Calculated properties

We ran PBEsol on AgNiRuTa (space group Pmmm, orthorhombic) and found that its bulk resistivity at room temperature is 13.8 μΩ cm.
When ordered Cd₀.₅Hg₀.₅O (space group R3̄m, rhombohedral) is calculated with DD-RSH-CAM, the computed band-gap energy is 2.87 eV.
When AuLi (space group P213) is calculated with PBEsol, the bulk resistivity at room temperature is 16.3 μΩ cm.
We ran PBEsol on HfTaNi4Si4 (space group Cmmm) (at 10 GPa) (remark: without LO-TO splitting) and found that its highest phonon wavenumber at q = 0 (without LO–TO splitting) is 588 cm-1.
When Al₂Ir (space group P4/mmm, tetragonal) is calculated with PBEsol, the computed band-gap energy is 0.00 eV.
We ran HSE06 on O₄ScTa (space group P2₁/c, monoclinic) and found that its electron effective mass is 0.66 m₀.
When MoZr₅ (space group C2/m, monoclinic) is calculated with r2SCAN, the computed band-gap energy is 0.00 eV.
We ran PBEsol on AgLaMg₂ (space group F4̄3m, cubic) and found that its single-crystal elastic constant C44 is 26.53 GPa, its direction-averaged ρλ is 41.27 10⁻¹⁶ Ω m², its ν_VRH is 0.318, its polycrystalline P-wave velocity is 3.901 km s⁻¹, its isotropic aggregate VS is 2.017 km s⁻¹ and its Debye temperature derived from elastic moduli is 234.2 K.
We ran r2SCAN on A-type O₃Y₂ (space group P3̄m1, trigonal) (sheared by +5.4% between the [0001] and [112̄0] axes) and found that its mean nearest-neighbour (NN) spacing is 2.252 Å, its shortest bond length from Y to its first coordination sphere is 2.195 Å and its longest Y–X distance (X = first-shell neighbor) is 2.650 Å.
When ordered Ga₀.₈Al₀.₂P₀.₈As₀.₂ (space group Imm2, orthorhombic) (+0.8% (010) biaxial strain) is calculated with BEEF-vdW, the computed band-gap energy is 1.25 eV.
We ran rev-vdW-DF2 on Cd₂HgMnS₄ (space group R3m, rhombohedral) (remark: not the ground state) and found that its DOS near EF (about ±0.2 eV) is 0.024 states/eV per atom, its spin polarization near the Fermi level is 74.71 % and its largest atomic spin magnetic moment is 4.236 μB.
When AuInY₂ (space group P4/mmm, tetragonal) is calculated with AM05 (remark: doubtful), the average vF is 4.202 10⁵ m/s.
When Ag₂BeS₄Ti (space group I4̄2m, tetragonal) (-3% uniaxial deformation along [100]) is calculated with TPSSh, the V/N is 20.3 A^3/atom.
We ran r2SCAN on CGaTa₂ MAX phase and found that its bulk resistivity at room temperature is 19.6 μΩ cm.
When BPd (space group Cmcm, orthorhombic) is calculated with PET-OMat-S (machine-learned potential) (remark: doubtful: it relaxed to a cell whose proportions differ from the given one's by over 8%), the V/N is 10.8 A^3/atom.
We ran r2SCAN on Ag₄PdSr (space group P6̄m2, hexagonal) (-2% (101̄0) biaxial strain) (remark: without LO-TO splitting) and found that its highest phonon wavenumber at q = 0 (without LO–TO splitting) is 211 cm-1.
We ran PET-MAD-S 1.6 (machine-learned potential) on Ba3CaSbTe2Cl (space group Immm) and found that its G_VRH is 18.16 GPa, its Hill Young's modulus EH is 45.42 GPa, its highest Gamma-point phonon wavenumber of the calculated cell is 163.2 cm-1, its ν_VRH is 0.251, its polycrystalline P-wave velocity is 3.474 km s⁻¹ and its isotropic aggregate VS is 2.004 km s⁻¹.
We ran HSE06 on AuAg5 (space group P-62m) and found that its computed band-gap energy is 0.00 eV.
We ran PET-OMat-S (machine-learned potential) on FePb (space group Cmmm, orthorhombic) and found that its V/N is 20.2 A^3/atom.
We ran r²SCAN+D3(BJ)-ATM on AlCuS₄Zn₂ (space group I4̄2m, tetragonal) and found that its electron effective mass is 0.22 m₀.
We ran r2SCAN on AlBi₄In₄P (space group I4̄m2, tetragonal) (remark: without LO-TO splitting) and found that its highest phonon wavenumber at q = 0 (without LO–TO splitting) is 289 cm-1.
We ran SG4 on NiO₆SeSr (space group P312, trigonal) (external pressure of 6 GPa) and found that its V/N is 11.7 A^3/atom.
We ran HSE06 on ordered In₀.₅Al₀.₅GaS₃ (space group Cm, monoclinic) and found that its d_avg (S site to first-shell neighbours) is 2.411 Å.
When Mg3MoW2Rh6 (space group Cmmm) is calculated with optB88-vdW, the computed band-gap energy is 0.00 eV.